First-principles data

SnTa2O6 (space group C2/c) by r2SCAN -> calculated electronic band gap 2.45 eV
CuTeF6 (space group Fm-3m) by HSE06 -> calculated electronic band gap 0.00 eV